Calculated properties

crystal, symmetry, system, method, result
C₄₀H₆₀N₂O₆, P1̄, at 4 GPa, rVV10, lowest optical phonon at the zone centre (negative if imaginary) 59.52 cm⁻¹
Ca₃Al₃Si₂NbO₁₄, P321, -, DFT (PBEsol), shear modulus (Hill average) 44.17 GPa; Young's modulus (Hill average) 116.8 GPa; elastic constant C11 149.8 GPa; elastic constant C12 76.96 GPa; elastic constant C13 78.28 GPa